First-principles data

## β-Si3N4(0001) with 6.0 OH and 6.0 NH per nm², reaction O-H* + Hf(NO3)4 → O-Hf(NO3)3* + HNO3, 1.50 nm² cell, gas at 10 Pa
transition-state theory on ωB97M-V//r2SCAN+rVV10 results
remark: r2SCAN+rVV10 missed its lab check on sticking probabilities; includes a surface proton's move; the slab has a lower form
log10 of the net rate per site in s⁻¹, ignoring competing reactions (150 °C): -2.9
log10 of the net rate per site in s⁻¹, ignoring competing reactions (250 °C): 1.1
log10 of the net rate per site in s⁻¹, ignoring competing reactions (350 °C): 2.9
log10 of the net rate per site in s⁻¹, ignoring competing reactions (450 °C): 2.4